When CrCs2Se2 in Ibam, orthorhombic is calculated with a learned potential, which relaxed it where DFT didn't, the volume, as a learned potential alone relaxes it is 35.39 Å³ per atom, the formation energy, as a learned potential alone relaxes it is -1.039 eV per atom and the energy above rivals, as a learned potential alone relaxes it is 2 meV per atom.

We ran the learned potential PET-MAD, at its own relaxed structure and not DFT's on Hf2SnN MAX phase in P63/mmc and found that its volume, as a learned potential alone relaxes it is 16.75 Å³ per atom, its formation energy, as a learned potential alone relaxes it is -1.120 eV per atom and its energy above rivals, as a learned potential alone relaxes it is 17 meV per atom.

We ran a learned potential, which relaxed it where DFT didn't on Sb2S3 in P21/m, monoclinic and found that its volume, as a learned potential alone relaxes it is 24.67 Å³ per atom, its formation energy, as a learned potential alone relaxes it is -0.275 eV per atom and its energy above rivals, as a learned potential alone relaxes it is 39 meV per atom.

When GeRuO4 in I41md, tetragonal is calculated with a learned potential, which relaxed it where DFT didn't, the volume, as a learned potential alone relaxes it is 9.76 Å³ per atom, the formation energy, as a learned potential alone relaxes it is -1.501 eV per atom and the energy above rivals, as a learned potential alone relaxes it is 42 meV per atom.